Formula  Symmetry  Case  Functional  Result  experiment
Mg2NiRh5Si2  P4/mbm  double counting: fixed, bands: r2scan, kelvin: 600  r²SCAN+DMFT at 600 K with a fixed double counting  proportion of states on the magnetic ions at the poorer edge of the DMFT band gap, defined as 0 if the gap is absent or set by a broad band 0.00 %  -
monoclinic BaI6MgNa2  P21  -  HSE  calculated energy gap 4.06 eV  -
orthorhombic FeLiO2  Fdd2  -  HSE  calculated lowest direct bandgap 4.66 eV; calculated density 3.07 g/cc  FeLiO2 (cubic, Fm-3m): density = 4.368 g/cm³ (single crystal)
orthorhombic B3ReTi2  Pnma  -  r²SCAN  bulk modulus B 278 GPa  -